DFT results

Within DFT (r2SCAN), Sn3Pd2Ti3 in P-62m is found to have a mean Bader charge (Ti) of 1.26 e, a mean Bader charge (Pd) of -1.18 e and a mean Bader charge (Sn) of -0.47 e.
Within DFT (r2SCAN), Pd2Ni2TiZrHfAs4 in Pm is found to have a mean Bader charge (Hf) of 1.70 e, a mean Bader charge (Zr) of 1.70 e, a mean Bader charge (Ti) of 1.44 e, a mean Bader charge (Ni) of -0.21 e, a mean Bader charge (Pd) of -0.50 e and a mean Bader charge (As) of -0.86 e.
Within DFT (r2SCAN), AuTa2 in Fmmm is found to have a mean Bader charge (Ta) of 0.47 e and a mean Bader charge (Au) of -0.95 e.
SnHgBaSe4 in Ama2 was studied in r²SCAN+rVV10, where its mean Bader charge (Ba) equals 1.50 e, its mean Bader charge (Hg) equals 0.44 e, its mean Bader charge (Sn) equals 1.29 e and its mean Bader charge (Se) equals -0.81 e.
Within DFT (r2SCAN), SnGaPd4La2 in P-3m1 is found to have a mean Bader charge (La) of 1.57 e, a mean Bader charge (Pd) of -0.84 e, a mean Bader charge (Ga) of 0.14 e and a mean Bader charge (Sn) of 0.09 e.
Within DFT (r2SCAN), PdNi3Ti2HfAs4 in Pm is found to have a mean Bader charge (Hf) of 1.72 e, a mean Bader charge (Ti) of 1.44 e, a mean Bader charge (Ni) of -0.18 e, a mean Bader charge (Pd) of -0.58 e and a mean Bader charge (As) of -0.87 e.
Ag6ZrSc in Pmm2 was studied in DFT (r2SCAN), where its mean Bader charge (Sc) equals 1.62 e, its mean Bader charge (Zr) equals 1.62 e and its mean Bader charge (Ag) equals -0.54 e.
ZnLa8Si2 in C2/m was studied in DFT (r2SCAN), where its mean Bader charge (La) equals 0.68 e, its mean Bader charge (Zn) equals -1.58 e and its mean Bader charge (Si) equals -1.93 e.